First-principles data

## Hf2Bi [I4/mmm]
PET-MAD-S 1.6 (machine-learned potential) results
lowest zone-center optical phonon frequency (negative if imaginary): 44.55 cm-1

## Cu3PtGa4 [P4/mmm]
PET-OMat-S (machine-learned potential) results
lowest zone-center optical phonon frequency (negative if imaginary): 11.78 cm-1

## MgZn3S2Se2 [R-3m], cell parameters taken from MgCd3S2Se2
DFT (PBEsol) results
lowest zone-center optical phonon frequency (negative if imaginary): -95.32 cm-1

## D022 VPd3 [I4/mmm], biaxially strained by +2% in the (001) plane
MACE-MPA-0 (machine-learned potential) results
lowest zone-center optical phonon frequency (negative if imaginary): 104.5 cm-1

## ZnY3N [Pmmm], cell parameters taken from MgY3N
HSE06 hybrid DFT results
lowest zone-center optical phonon frequency (negative if imaginary): 61.85 cm-1

## Ca4AlGa3O10 [Fmm2]
r2SCAN meta-GGA results
lowest zone-center optical phonon frequency (negative if imaginary): 129.2 cm-1
mean electronic dielectric constant ε∞: 3.484
direction-averaged n(0): 1.867

## Al3InS6 [Cm]
r2SCAN+D4 results
lowest zone-center optical phonon frequency (negative if imaginary): 57.27 cm-1
mean electronic dielectric constant ε∞: 4.175
direction-averaged n(0): 2.043

## Ta3W2Mo [P4/mmm]
PET-OMat-S (machine-learned potential) results
lowest zone-center optical phonon frequency (negative if imaginary): 66.85 cm-1